Computed values

* trigonal C2 N4 Nb1 Ti5 [P3m1], neutral Va_Ti (site 4 of 5), cell size N_atoms = 48: DFT-r2SCAN (remark: doubtful: the cells may differ in a second way, such as a distortion that only some of them made, so their differences needn't come from the stated change) electronic density of states near the Fermi level (within about 0.4 eV) 0.297 states/eV per atom
* monoclinic Ag1 F4 Mg1 [P2_1/c], (001) face, 10.8-Å-thick slab: DFT-r2SCAN surface energy per unit area 0.63 J/m²
* monoclinic Mo1 Re2 S4 Te4 W1 [Cm]: HSE12s (remark: doubtful: it includes the strain energy of another functional's geometry) ΔH_mix relative to MoReS2Te2 (Cm) and WReS2Te2 (Cm) 0.848 meV per atom
* MgRuNiGa [F-43m], (110) surface, 10.5 Å film: BEEF-vdW (remark: doubtful) electronic density of states near the Fermi level (within about 0.2 eV) 0.656 states/eV per atom
* Sc5Co4Ga [P4/mmm], (110) surface, 4.4 Å film: DFT-r2SCAN magnetic moment per atom 0.16 μB per atom
* rhombohedral Ni6 Pd1 [R-3m], (11-20) face, 6.3-Å-thick slab: DFT-r2SCAN work function Φ 4.45 eV
* tetragonal Ga2 In3 P5 [I-4m2], (100) face, 6.0-Å-thick slab: DFT-HSE06 calculated direct gap Eg,dir 1.522 eV
* cubic Lu4 S1 Se3 [Pm-3m]: SOGGA heat of formation -1.67 eV/atom
* CaYAuGe [F-43m], (110) surface, 5.0 Å film: TASK ionisation energy 2.79 eV
* trigonal Ir1 Nb1 O9 W1 [P3], N_O (next to 1 Ir and 1 W), 1 out of 27: DFT-r2SCAN unit cell dimension a 5.396 Å, lattice parameter c 6.653 Å, mean distance between the dopant and its 2 nearest neighbours 1.968 Å, ΔV/V (per-atom volumes) 1.108 %
* Mo2 Se1 Te3, neutral Va_Te (site 1 of 3) in a sheet, cell size N_atoms = 36: DFT-PBEsol thickness excluding van der Waals radii 4.027 Å, average displacement of first-nearest-neighbor atoms away from the defect site -0.016 Å, largest displacement of a host atom 0.226 Å
* Ta2WMo [F-43m]: AM05 electronic density of states near the Fermi level (within about 0.4 eV) 0.738 states/eV per atom
* rhombohedral Ba1 In1 Rh2 [R-3m]: PET-OMat-S (machine-learned potential) bulk elastic modulus 59 GPa
* LiFeSi2O6 [C2/c]: DFT-HSE06 (remark: not the ground state) calculated width of the largest electronic gap close to EF 3.992 eV, calculated E_LUMO − E_HOMO 3.992 eV, largest atomic spin magnetic moment 4.157 μB
* rhombohedral Ca3 Gd4 O9 [R3], Y_Ca (site 2 of 3), 1 out of 6: DFT-PBEsol unit cell dimension a 5.821 Å, lattice parameter c 25.32 Å, mean distance between the dopant and its 3 nearest neighbours 2.228 Å, ΔV/V (per-atom volumes) 0.872 %
* trigonal In3 Ir1 Rh1 Ti3 [P3], Pt_Rh, 1 out of 6: DFT-r2SCAN unit cell dimension a 7.324 Å, lattice parameter c 3.043 Å, mean distance between the dopant and its 11 nearest neighbours 2.818 Å, ΔV/V (per-atom volumes) 0.236 %